Crystal & System & Functional & Remark & Δ$_{r}$E for separately adsorbed species [eV] \\
\hline
H-elimination step cyclo[CH(CH$_{2}$CH$_{3}$)CH$_{2}$CH$_{2}$CH$_{2}$CH$_{2}$CH$_{2}$]* → cyclo[C(CH$_{2}$CH$_{3}$)CH$_{2}$CH$_{2}$CH$_{2}$CH$_{2}$CH$_{2}$]* + H* on an Ru(10$\bar{1}$5) slab & - & r2SCAN+rVV10//rev-vdW-DF2 & not checked against measurements & -0.25 \\
reaction Mo((CH3)3CN)2(N(CH3)2)* → Mo((CH3)3CN)(N(CH3)2)* + (CH3)3CN* on Mo(111) & - & optB88-vdW//rev-vdW-DF2 & this method puts whole depositions too far uphill & -0.43 \\
*HCHO → *HCO + *H on CH*-precovered Ir(111), 3.9 CH* nm⁻² & 1.03 nm² surface supercell & r2SCAN+rVV10//rev-vdW-DF2 & not checked against measurements & -0.67 \\
dissociation of adsorbed BF into adsorbed B and F on Rh(211) & - & r2SCAN+rVV10//rev-vdW-DF2 & not checked against measurements; the slab's lower magnetic state isn't used & 0.68 \\